| formula | space group | case | theory | result |
|---|---|---|---|---|
| Au3AsS3 | P-43m | - | AMSET without the carriers' screening of phonons (r2SCAN's bands fitted to HSE06's, with spin-orbit coupling) | AMSET electron drift mobility at T = 600 K 51 cm² V⁻¹ s⁻¹; AMSET power factor at 600 K and optimal electron doping 7.7 μW/(cm K²); Seebeck coefficient calculated with AMSET at 600 K and an electron concentration of 10¹⁹ cm⁻³ -315 μV/K; ZT at optimal n-type doping (T = 600 K, assumed κL) 0.37; electron mobility μe at 600 K along the second-highest-mobility axis (AMSET) 51 cm² V⁻¹ s⁻¹; Fröhlich scattering rate for electrons in the pristine material at 600 K 60.0 per ps |
| BiRhSe | No. 61 | temperature: 600, bands: hse06, carriers: electrons, doping: 19 | AMSET without the carriers' screening of phonons (r2SCAN's bands fitted to HSE06's, with spin-orbit coupling) | AMSET electron drift mobility at T = 600 K 179 cm² V⁻¹ s⁻¹; electron mobility μe at 600 K along the second-highest-mobility axis (AMSET) 179 cm² V⁻¹ s⁻¹; ratio of POP to total scattering rate for electrons in the pristine crystal at T = 600 K 91 %; Fröhlich scattering rate for electrons in the pristine material at 600 K 21.2 per ps; electron drift mobility μ computed using AMSET at a carrier density of 10¹⁹ cm⁻³ and 600 K 142 cm² V⁻¹ s⁻¹; n-type electrical conductivity from AMSET at a carrier density of 10¹⁹ cm⁻³ and T = 600 K 228 S/cm |
| Na2AuP | No. 63 | temperature: 600, bands: hse06, carriers: electrons, doping: 19 | AMSET without the carriers' screening of phonons (r2SCAN's bands fitted to HSE06's, with spin-orbit coupling) | AMSET electron drift mobility at T = 600 K 83 cm² V⁻¹ s⁻¹; electron mobility μe at 600 K along the second-highest-mobility axis (AMSET) 28 cm² V⁻¹ s⁻¹; ratio of POP to total scattering rate for electrons in the pristine crystal at T = 600 K 97 %; Fröhlich scattering rate for electrons in the pristine material at 600 K 101.6 per ps; electron drift mobility μ computed using AMSET at a carrier density of 10¹⁹ cm⁻³ and 600 K 74 cm² V⁻¹ s⁻¹; n-type electrical conductivity from AMSET at a carrier density of 10¹⁹ cm⁻³ and T = 600 K 118 S/cm |
| Th3Sb4 | No. 220 | temperature: 600, bands: hse06, carriers: electrons, doping: 19 | AMSET without the carriers' screening of phonons (r2SCAN's bands fitted to HSE06's, with spin-orbit coupling) | AMSET electron drift mobility at T = 600 K 181 cm² V⁻¹ s⁻¹; electron mobility μe at 600 K along the second-highest-mobility axis (AMSET) 181 cm² V⁻¹ s⁻¹; ratio of POP to total scattering rate for electrons in the pristine crystal at T = 600 K 96 %; Fröhlich scattering rate for electrons in the pristine material at 600 K 28.1 per ps; electron drift mobility μ computed using AMSET at a carrier density of 10¹⁹ cm⁻³ and 600 K 174 cm² V⁻¹ s⁻¹; n-type electrical conductivity from AMSET at a carrier density of 10¹⁹ cm⁻³ and T = 600 K 966 S/cm |
| TlNbSe3 | No. 14 | temperature: 600, bands: hse06, carriers: electrons, doping: 19 | AMSET without the carriers' screening of phonons (r2SCAN's bands fitted to HSE06's, with spin-orbit coupling) | AMSET electron drift mobility at T = 600 K 6 cm² V⁻¹ s⁻¹; electron mobility μe at 600 K along the second-highest-mobility axis (AMSET) 1 cm² V⁻¹ s⁻¹; ratio of POP to total scattering rate for electrons in the pristine crystal at T = 600 K 96 %; Fröhlich scattering rate for electrons in the pristine material at 600 K 291.7 per ps; electron drift mobility μ computed using AMSET at a carrier density of 10¹⁹ cm⁻³ and 600 K 5 cm² V⁻¹ s⁻¹; n-type electrical conductivity from AMSET at a carrier density of 10¹⁹ cm⁻³ and T = 600 K 9 S/cm |
| SrCaPbSe3 | No. 107 | temperature: 600, bands: hse06, carriers: electrons, doping: 19 | AMSET without the carriers' screening of phonons (r2SCAN's bands fitted to HSE06's, with spin-orbit coupling) | AMSET electron drift mobility at T = 600 K 38 cm² V⁻¹ s⁻¹; electron mobility μe at 600 K along the second-highest-mobility axis (AMSET) 57 cm² V⁻¹ s⁻¹; ratio of POP to total scattering rate for electrons in the pristine crystal at T = 600 K 97 %; Fröhlich scattering rate for electrons in the pristine material at 600 K 235.6 per ps; electron drift mobility μ computed using AMSET at a carrier density of 10¹⁹ cm⁻³ and 600 K 37 cm² V⁻¹ s⁻¹; n-type electrical conductivity from AMSET at a carrier density of 10¹⁹ cm⁻³ and T = 600 K 59 S/cm |
| Co2Si-type Sr2Ge | - | - | AMSET without the carriers' screening of phonons (r2SCAN's bands fitted to HSE06's, with spin-orbit coupling) | AMSET electron drift mobility at T = 600 K 50 cm² V⁻¹ s⁻¹; Seebeck coefficient calculated with AMSET at 600 K and an electron concentration of 10¹⁹ cm⁻³ -260 μV/K; electron mobility μe at 600 K along the second-highest-mobility axis (AMSET) 26 cm² V⁻¹ s⁻¹; Fröhlich scattering rate for electrons in the pristine material at 600 K 108.4 per ps; ratio of POP to total scattering rate for electrons in the pristine crystal at T = 600 K 98 %; n-type electrical conductivity from AMSET at a carrier density of 10¹⁹ cm⁻³ and T = 600 K 73 S/cm |
| TiPdPb | No. 216 | temperature: 600, bands: hse06, carriers: electrons, doping: 19 | AMSET without the carriers' screening of phonons (r2SCAN's bands fitted to HSE06's, with spin-orbit coupling) | AMSET electron drift mobility at T = 600 K 57 cm² V⁻¹ s⁻¹; electron mobility μe at 600 K along the second-highest-mobility axis (AMSET) 57 cm² V⁻¹ s⁻¹; ratio of POP to total scattering rate for electrons in the pristine crystal at T = 600 K 92 %; Fröhlich scattering rate for electrons in the pristine material at 600 K 30.1 per ps; electron drift mobility μ computed using AMSET at a carrier density of 10¹⁹ cm⁻³ and 600 K 48 cm² V⁻¹ s⁻¹; n-type electrical conductivity from AMSET at a carrier density of 10¹⁹ cm⁻³ and T = 600 K 78 S/cm |
| InGaTe5 | I-4 | temperature: 600, bands: hse06, carriers: electrons, doping: 19 | AMSET without the carriers' screening of phonons (r2SCAN's bands fitted to HSE06's, with spin-orbit coupling) | AMSET electron drift mobility at T = 600 K 67 cm² V⁻¹ s⁻¹; electron mobility μe at 600 K along the second-highest-mobility axis (AMSET) 45 cm² V⁻¹ s⁻¹; ratio of POP to total scattering rate for electrons in the pristine crystal at T = 600 K 94 %; Fröhlich scattering rate for electrons in the pristine material at 600 K 76.0 per ps; electron drift mobility μ computed using AMSET at a carrier density of 10¹⁹ cm⁻³ and 600 K 60 cm² V⁻¹ s⁻¹; n-type electrical conductivity from AMSET at a carrier density of 10¹⁹ cm⁻³ and T = 600 K 96 S/cm |